Computed values

At the r2SCAN molecular dynamics level, the recoil ejection of SiCl3 from the surface of H/Si(111) (initially one H atop each surface Si) with 2.6 × 10¹⁴ cm⁻² of added HCl (surface-normal impulse toward the vacuum on all of SiCl3, linked to the slab by 1 Si–Si bond, its Si located 0.82 Å below the uppermost atom, 1.15 nm² cell at 0 K) (remark: not checked against measurements) shows an estimated outward kinetic energy of the ejected SiCl3 after a recoil of 4.052 eV of 0.11 eV and an estimated outward kinetic energy of the ejected SiCl3 after a recoil of 4.275 eV of 0.28 eV.